Computed values

At the rev-vdW-DF2 on r²SCAN+rVV10 geometries level, one F atom on free-standing monolayer 1H-MoS2 with O in place of one S of the upper face (where it lands from below) shows a net spin moment of 1 μB.
According to r²SCAN+rVV10, one Mo atom on free-standing graphene with a divacancy whose 4 rim atoms each carry one H (where it lands) (remark: this method missed its lab check) has a distance from the sheet's mid-plane of 2.56 Å.
According to transition-state theory on r²SCAN+rVV10, the reaction Si-H* + SiHCl3 → Si-Cl* + SiH2Cl2 on Si(100)-2×1:H, with a single H on every dimer atom (lateral cell area 1.18 nm², under 10 Pa of gas) (remark: this method missed its lab check on sticking probabilities) has a log10 of the net rate per site in s⁻¹, ignoring competing reactions (150 °C) of -15.5, a log10 of the net rate per site in s⁻¹, ignoring competing reactions (250 °C) of -12.5, a log10 of the net rate per site in s⁻¹, ignoring competing reactions (350 °C) of -10.4 and a log10 of the net rate per site in s⁻¹, ignoring competing reactions (450 °C) of -8.8.
At the RPBE//rev-vdW-DF2 level, the elementary step CO2* + * → CO* + O* on Mo(110) (remark: not checked against measurements) shows a reaction energy (each species adsorbed separately) of -1.58 eV.
At the rev-vdW-DF2//r²SCAN+rVV10 level, the reaction Hf(OtBu)4 → Hf(OtBu)3* + OtBu* (Hf(OtBu)4 = tetrakis(tert-butoxo)hafnium) on amorphous HfO2 with 6.7 OH per 100 Å² of surface (slab cell with a surface area of 2.39 nm²) (remark: not checked against measurements; one patch of a glass that a learned potential made) shows a reaction energy (from the separated reactants to the adsorbed products, with the surface annealed) of -1.23 eV.
At the optB88-vdW//rev-vdW-DF2 level, the reaction Rh(C2H4)(Cp)* → Rh(C2H4)* + (Cp)* on Rh(211) (remark: the same calculation in rev-vdW-DF2 missed its lab check; no saddle, as the path falls straight to the products) shows an energy of the proposed path's top above the adsorbed reactant of 0.04 eV.
According to HSE06 on r²SCAN geometries, an H atom (neighbours Ga at 1.69 Å (which has 3 O), In at 1.92 Å (4 O); nearest O at 2.68 and 2.74 Å) at an O vacancy holding one H (charge -1; as H on metal; the missing O was bonded to 3 In and 1 Ga; nearest metals Zn at 1.4 Å, In at 1.8 Å, In at 2.3 Å, Ga at 3.0 Å and Ga at 3.5 Å) in a-InGaZnO4 at a low density of 5.53 g/cm³ (remark: such values missed their lab check, which had only other elements; a learned potential made the glass; metals trap two of the electrons, and in HSE06 such forms are almost never as stable as charge +1; includes a lasting rearrangement of the glass) has a quadrupole coupling C_Q of ²H of 0.065 MHz and a field-gradient asymmetry η of 0.35.
According to PBE0-D3(BJ)//ωB97X-D3(BJ), the gas-phase dissociative ionization e⁻ + InMe2Cl → InMeCl + CH3⁺ + 2 e⁻ (remark: not checked against measurements) has a thermochemical threshold energy at 0 K of 12.55 eV.
At the r²SCAN + Landauer transport level, the Σ5 (790)/(11 -3 0)[001] asymmetric tilt grain boundary in bcc W (remark: this method missed its lab check) shows a specific resistance of 1.54 fΩ m², a mean electron reflection probability (incident from the (790) grain) of 55.1 %, a mean electron reflection probability (incident from the (11 -3 0) grain) of 58.1 % and a Landauer conductance per area of 0.3663 ×10¹⁵ S/m².
At the r²SCAN+rVV10//rev-vdW-DF2 level, the reaction CH3OH* → CH2OH* + H* on Si-terminated CoSi2(111) (remark: the same calculation in rev-vdW-DF2 missed its lab check) shows an activation barrier from the adsorbed reactant of 1.24 eV and an energy of the transition state relative to the gas-phase reactant of 0.54 eV.
According to r²SCAN-D4//PBE0-D3(BJ), the gas-phase reaction CH3CH2CH2CH3 → CH3CHCHCH3 + H2 (remark: not checked against measurements) has a reaction enthalpy at 298 K of 118.1 kJ/mol.
According to RPBE on r²SCAN geometries, dissolved Pd in NiSi [Pnma] (rich limits set by the pure elements or spontaneous vacancies, ignoring other compounds) (remark: not checked against measurements) has an equilibrium activation energy of diffusion as an interstitial, from its most stable site (Ni-rich) of 2.91 eV and an equilibrium activation energy of diffusion as an interstitial, from its most stable site (Si-rich) of 3.75 eV.